r²SCAN+rVV10 run on ZrO2 in the monoclinic P21/c phase, V substituting on 3.12% of cation sites and N on 1.56% of anion sites, stress-free, Zr31VO63N SQS supercell, one configuration finished: effective coordination number of vanadium = 3.0, d_mean(V), bond length = 1.770 Å, effective coordination number of zirconium = 6.7, d_mean(Zr), bond length = 2.142 Å, effective coordination number of oxygen = 3.4, d_mean(O), bond length = 2.137 Å